DFT results

- Zn3NiSr4 (Pmm2, No. 25): r2SCAN+rVV10 elongation of the equilibrium morphology 1.02, flatness of the equilibrium crystal habit 1.42, proportion of the equilibrium particle surface occupied by the dominant facet type 35 %, average surface energy γ_avg of the Wulff particle 0.61 J/m2, formation energy at a particle size of 5 nm 0.022 eV/atom, Wadell sphericity of the Wulff polyhedron 0.90
- NbScO4 (I41md, No. 109), spin polarization neglected: r²SCAN formation energy from the elements -3.32 eV/atom
- 1T-ZrS2(0001) surface, slab: large: the study of adsorption in HSE06+D4 (starting from r2SCAN+rVV10's structures) (remark: at this coverage) energy of adsorption of hydrogen from D4-corrected HSE06 0.93 eV
- In2Sc4C (I4/mmm, No. 139): r²SCAN mass per unit volume 4.65 g/cm3, atomization energy per atom 4.62 eV/atom, DOS at the Fermi level 0.639 per eV per atom
- IrRhO4 (Cmmm, No. 65): r²SCAN K_0 277 GPa
- Bi2TlCa(201) surface (P4/mmm, No. 123): r2SCAN+rVV10 E_surf 0.57 J/m2
- CdAg2GeS4 (Pc, No. 7): a search for surface states (r2SCAN) surface band gap (semilocal DFT) 1.25 eV
- galena (PbS) (Fm-3m, No. 225): a search for surface states (r2SCAN+rVV10) theoretical energy depth to which empty surface states extend into the bandgap 0.00 eV, theoretical band gap narrowing due to occupied surface states 0.00 eV, theoretical total extent of surface states into the band gap 0.00 eV
- ordered Bi2Te1.5S1.5 (R3m, No. 160): r2SCAN+rVV10 mass per unit volume 7.20 g/cm3, E_compound − E_competing phases 14 meV atom⁻¹, atomization energy per atom 3.05 eV/atom
- Mn4CaO8 (P21/c, No. 14): r²SCAN modulus of elasticity in shear 71 GPa, E 179 GPa
- BiBO3 (P21/c, No. 14): HSE HSE06 Fermi surface complexity factor for electrons 2.4, effective mass m* of electrons along the axis of smallest mass from the HSE06 hybrid functional 2.35 m0, HSE06 electron effective mass along the heaviest direction 5.06 m0, HSE06 minimum direct CB1–CB2 splitting near the CBM 0.00 eV, assured HSE06 conduction-band complexity factor 2.3, assured electron DOS mass m_de calculated with the HSE06 hybrid functional 5.29 m0
- Bi8Lu7LaO32 (I4, No. 79): B3LYP formation energy from the elements -2.05 eV/atom